Simulation summary

compound & symmetry & system & functional & result \\
\hline
Cd$_{6}$S$_{3}$Se$_{2}$Te & P4/mmm, no. 123 & - & PET-MAD-S 1.6 (machine-learned potential) & bulk modulus 67 GPa \\
WCoSi4 & P4/mmm & - & DFT-r2SCAN & ΔE$_{f}$ -0.17 eV/atom \\
WSeTe & - & two-dimensional (2D) nanosheet & DFT-r2SCAN & calculated lowest direct bandgap 1.372 eV \\
perovskite CsCdF3 & - & (111) in-plane biaxial strain of +3%, no out-of-plane cell relaxation & DFT-PBE & energy difference ΔE with respect to the unstrained lattice 11.58 meV atom⁻¹; average of the two in-plane principal stresses (tension taken as positive) 3.089 GPa \\